- CaZnSi [P63/mmc, #194]: r²SCAN zinc 3d occupation number per atom 9.9, mean energy of the filled zinc 3d states measured from the Fermi level -7.56 eV, silicon 3p occupation number per atom 4.2, mean energy of the filled silicon 3p states measured from the Fermi level -2.16 eV
- ScMgPd [P-62m, #189]: r²SCAN scandium 3d occupation number per atom 1.8, mean energy of the filled scandium 3d states measured from the Fermi level -1.84 eV, palladium 4d occupation number per atom 9.5, mean energy of the filled palladium 4d states measured from the Fermi level -3.61 eV
- Ni8GaSb2 [C2/m, #12]: r²SCAN antimony 5s occupation number per atom 1.6, mean energy of the filled antimony 5s states measured from the Fermi level -10.64 eV, antimony 5p occupation number per atom 3.6, mean energy of the filled antimony 5p states measured from the Fermi level -4.86 eV
- NaBiWMoO8 [I-4, #82]: r²SCAN molybdenum 4d occupation number per atom 3.4, VBM-referenced center of mass of the occupied Mo 4d partial DOS -4.22 eV, oxygen 2p occupation number per atom 4.8, VBM-referenced center of mass of the occupied O 2p partial DOS -2.59 eV
- K5BaZrAs4 [Cc, #9]: r2SCAN+rVV10 potassium 3p occupation number per atom 6.0, mean energy of the filled potassium 3p states measured from the Fermi level -14.28 eV, barium 5p occupation number per atom 6.0, mean energy of the filled barium 5p states measured from the Fermi level -13.13 eV, zirconium 4d occupation number per atom 2.9, arsenic 4s occupation number per atom 1.7
- Y8AsTe4Se3 [R-3m]: r2SCAN+rVV10 yttrium 4d occupation number per atom 2.2, arsenic 4s occupation number per atom 1.5, mean energy of the filled arsenic 4s states measured from the Fermi level -11.71 eV, arsenic 4p occupation number per atom 3.9, mean energy of the filled arsenic 4p states measured from the Fermi level -3.63 eV, tellurium 5s occupation number per atom 1.6
- lanthanum indate [P21/m, #11]: r²SCAN lanthanum 5d occupation number per atom 1.1, VBM-referenced center of mass of the occupied La 5d partial DOS -1.96 eV, lanthanum 4f occupation number per atom 0.2, VBM-referenced center of mass of the occupied La 4f partial DOS -1.08 eV, indium 5s occupation number per atom 0.6, VBM-referenced center of mass of the occupied In 5s partial DOS -4.43 eV
- Ba4GdPd3O12 [C2/m, #12]: r²SCAN barium 5p occupation number per atom 5.9, mean energy of the filled barium 5p states measured from the Fermi level -11.03 eV, gadolinium 5d occupation number per atom 1.4, mean energy of the filled gadolinium 5d states measured from the Fermi level -2.71 eV, gadolinium 4f occupation number per atom 7.1, mean energy of the filled gadolinium 4f states measured from the Fermi level -2.09 eV
- GaCrO3 [C2/c, #15]: r2SCAN+U oxygen 2p occupation number per atom 5.0, VBM-referenced center of mass of the occupied O 2p partial DOS -3.54 eV
- bismuth copper oxysulfide [P4/nmm, #129]: r²SCAN oxygen 2p occupation number per atom 4.9, VBM-referenced center of mass of the occupied O 2p partial DOS -4.78 eV, sulfur 3p occupation number per atom 5.0, VBM-referenced center of mass of the occupied S 3p partial DOS -3.73 eV
- C17H16INO2 [P21]: r2SCAN+rVV10 nitrogen 2p occupation number per atom 3.7, VBM-referenced center of mass of the occupied N 2p partial DOS -5.84 eV, iodine 5p occupation number per atom 5.0, VBM-referenced center of mass of the occupied I 5p partial DOS -1.66 eV
- Mn3Pt12Sb [P4/mmm]: r²SCAN manganese 3d occupation number per atom 5.5, mean energy of the filled manganese 3d states measured from the Fermi level -2.88 eV, platinum 5d occupation number per atom 9.0, mean energy of the filled platinum 5d states measured from the Fermi level -3.46 eV, antimony 5s occupation number per atom 1.7, mean energy of the filled antimony 5s states measured from the Fermi level -10.16 eV